In4AlP5 (space group R3m, no. 160) / optB88-vdW / cell volume per atom: 25.7 Å³ per atom